Computed values

When Mg on Zr's site next to Si on Zr's site in monoclinic ZrO2 in P21/c (charge -2, C1 symmetry) is calculated with r2SCAN (remark: the structure may be metastable in r2SCAN), the average distance between the defect Si atom and 3 neighboring O atoms is 1.639 Å and the total magnetic moment (spin contribution) is 0 μB.